Calculated properties

When Zr4N3Cl2 (P-3m1) is calculated with r2SCAN+D4, with independent particles, the extinction coefficient k of the film at 193 nm is 1.03 and the n_film(193 nm) is 2.23.